Computed values

amorphous HfO2 film surface with an areal OH density of 6.7/nm², trimethoxy(propyl)silane adsorbed, simulation cell cross-section 1.19 nm² / r2SCAN+rVV10 (remark: one patch of a glass that a learned potential made) / closest O···Hf contact, O of the molecule to Hf of the surface 2.37 Å / closest O···H contact, O of the molecule to H of the surface 1.99 Å / net Bader charge of the adsorbed molecule 0.02 e